Computed values

1. tetragonal Ag2PdH2 (I4/mmm, No. 139): DFT (PBEsol) resistivity times mean free path, ρλ (along c) 33.09 10⁻¹⁶ Ω m²
2. trigonal SbBN2 (P-3m1, No. 164): HSE06@PBE theoretical band gap 2.35 eV